Computed values

PBE0-D3(BJ)//ωB97X-D3(BJ) gives the gas-phase dissociative ionization e⁻ + Ti(MeCp)I3 → TiI3 + MeCp⁺ + 2 e⁻ (remark: not checked against measurements; the double hybrid and the other functionals disagree; a ground state's spin is unsure) a thermochemical onset at 0 K of 11.22 eV.